DFT results

| crystal | symmetry | theory | result |
|---|---|---|---|
| C5H10 | P2_1/c | r²SCAN+rVV10 | minimum carbon–hydrogen bond distance d_min 1.09 Å |
| Hf3Ni4P4 | Immm | r2SCAN | minimum nickel–phosphorus bond distance d_min 2.25 Å; minimum hafnium–phosphorus bond distance d_min 2.62 Å |